crystal	space group	method	single-crystal elastic constant C44 [GPa]
HfSSe	P-3m1, No. 164	PET-OMat-S+D3(BJ) (machine-learned potential)	15.70
Ti2Ru2CN	I-4m2, No. 119	PET-OMat-S (machine-learned potential)	54.34